amorphous Ga-Zn oxide (Ga:Zn = 2:1), O atom (bonded to 3 Ga; 2.83 Å from the defect) at an O vacancy holding two H (charge +2; as one H on metal and a hydroxyl; the missing O was bonded to 2 Ga and 1 Zn; nearest metals Ga at 1.7 Å, Zn at 2.0 Å, Ga at 2.5 Å, Zn at 2.9 Å and Ga at 3.1 Å) by HSE06 on r²SCAN geometries (remark: such values missed their lab check; a learned potential made the glass; includes a lasting rearrangement of the glass) => quadrupole coupling C_Q of ¹⁷O 5.36 MHz
hafnon (HfSiO$_4$), Sc$_{\mathrm{Hf}}$ defect, charge 0, spin 1/2, about C1 symmetry, nucleus: O with 1 Si at 1.65 Å and 2 Hf at 2.18 to 2.27 Å, 2.45 Å from the atom with the most spin by r²SCAN on HSE06 geometries (remark: a lower, rearranged state exists; in a test radical the isotropic part was over 25% off the all-electron value) => isotropic ¹⁷O hyperfine coupling a -37.1 MHz, axial ¹⁷O hyperfine coupling b (A∥ = a + 2b) -34.1 MHz
gas-phase dissociative electron attachment e⁻ + WCl5(NEt2) → WCl4(NEt2)⁻ + Cl by ωB97M-V//ωB97X-D3(BJ) (remark: not checked against measurements; far from the other functionals) => thermochemical threshold energy at 0 K -1.07 eV
(CH3)2NNH2 adsorbed on Mo(110) precovered with 1.7 C6H6 per nm², 1.75 nm² cell by optB88-vdW//rev-vdW-DF2 (remark: the same calculation in rev-vdW-DF2 missed its lab check on clean surfaces; the clean surface's cell may differ in width) => change in adsorption energy from the clean surface (positive if weaker) 0.38 eV
bixbyite In$_2$O$_3$, Sn$_{\mathrm{In}}$-V$_{\mathrm{In}}$ complex, at In sites with 6 O neighbors (average 2.18 Å) and 6 O neighbors (average 2.19 Å), spin moment 2 μB in the +2 charge state and 1 μB in the +1 charge state by r2SCAN (remark: one charge would lose its carrier to a band; this method missed its lab check) => transition level above valence band (+2/+1) -0.05 eV, transition level below conduction band (+2/+1) 1.72 eV
NH$_2$/Ru(10-15) precovered with dmbd at a density of 1.2 nm⁻², 1.69 nm² cell, dmbd: 2,3-dimethylbutadiene by optB88-vdW//rev-vdW-DF2 (remark: the same calculation in rev-vdW-DF2 missed its lab check on clean surfaces; the clean surface's cell may differ in width) => change in adsorption energy from the clean surface (positive if weaker) 0.01 eV
antipolar o-ZrO$_2$ (Pbca) with Ti substituted at 12.5% of the cation sites, epitaxial constraint: polar phase (111), biaxial strain 0%, orientation of lowest energy for this phase, 1 SQS, Zr$_{28}$Ti$_4$O$_{64}$ by r²SCAN+rVV10 => volume per cation site 33.06 Å³, mean in-plane stress (positive if tensile) 1.6 GPa
Ga$_2$O$_3$ in the amorphous phase, O atom (of a hydroxyl; neighbours Ga at 1.83 Å (which has 4 O), Ga at 1.94 Å (4 O); H at 1.006 Å; 1.01 Å from the defect) at interstitial H (charge +1; as a hydroxyl; nearest metals Ga at 2.3 Å, Ga at 2.4 Å, Ga at 2.4 Å, Ga at 2.5 Å and Ga at 2.9 Å), spectral broadening 1 eV, measured ZnO peak used as the energy calibration standard by r²SCAN with a full core hole (remark: not checked against measurements; a learned potential made the glass) => peak cross-section of the O K-edge absorption (the only peak) 1.81 Mb
hexagonal NbSi$_2$ (space group P6$_2$22, No. 180), Al$_{\mathrm{Si}}$ defect, chemical potentials bounded by the elemental phases or spontaneous vacancy formation, competing compounds not considered by RPBE on r²SCAN geometries (remark: not checked against measurements) => solution energy (Nb-rich, Al from bulk Al) -0.58 eV, solution energy (Si-rich, Al from bulk Al) 0.20 eV
pre-reaction complex of the gas-phase protolysis Pt(OH)Cl(CO)$_2$ + H$_2$O → Pt(OH)$_2$(CO)$_2$ + HCl, spin singlet by ωB97M-V//ωB97X-D3(BJ) (remark: not checked against measurements) => enthalpy at 298 K relative to the separated reactants -33.0 kJ/mol
near-interface oxygen vacancy in the a-Al$_2$O$_3$/ZnO(11-20) stack, site in the amorphous Al$_2$O$_3$ film, 2.1 Å off interface 1, CN = 3 (Al) by HISS (remark: one site in one model; one charge is only metastable; a charge may be bound only by the small cell; the same calculation in HSE06 missed its lab check) => transition level above valence band of ZnO (+1/0) 3.96 eV
bare rutile TiO2(110), reaction H2O → OH* + H* (dissociative adsorption), 1.15 nm² cell by RPBE//r²SCAN+rVV10 (remark: r2SCAN+rVV10 missed its lab check on barriers; sensitive to the slab's thickness) => activation barrier (from the adsorbed state) 0.30 eV, transition-state energy (relative to the separated reactants) -0.10 eV, reverse barrier 0.41 eV